Computed values

1. CuLi3Cl4 in Pmn21: DFT-r2SCAN theoretical density 2.34 g/cm³, energy of cohesion 3.42 eV/atom
2. AlSbO3 in R-3: an optimally tuned hybrid (PBE-based, with a spin-orbit correction) calculated difference between the minimum direct gap and the fundamental gap with the optimally tuned hybrid functional 0.86 eV
3. Ta3NbO4(AsO4)4 in P21: DFT-r2SCAN incompressibility 51 GPa
4. SnPb3O6 in R3: DFT-r2SCAN theoretical density 9.58 g/cm³, decomposition energy (negative if stable) 69 meV per atom, energy of cohesion 4.18 eV/atom
5. V17S32 in P1: DFT-HSE06 calculated energy band gap 0.60 eV
6. Nb6Sc5ZnO24 in P1: DFT-r2SCAN heat of formation -3.13 eV/atom
7. MgSrSbBr in R-3m: r2SCAN+rVV10 theoretical density 4.10 g/cm³, decomposition energy (negative if stable) 23 meV per atom, energy of cohesion 3.48 eV/atom
8. Sn2CaCs3Br9 in Pnma, (011) facet: r2SCAN+rVV10 surface formation energy 0.21 J/m²
9. Ba4Sr3IClF12 in P-6: DFT-r2SCAN total magnetic moment per atom 0.00 μ_B/atom
10. CoScSi in Pnma, (201) facet: DFT-r2SCAN surface formation energy 1.92 J/m²
11. CdAl2Te4 in Pc: r2SCAN+rVV10 total magnetic moment per atom 0.00 μ_B/atom
12. Be2Ta3Si in Cmcm, (112) facet: DFT (LDA) surface formation energy 3.43 J/m²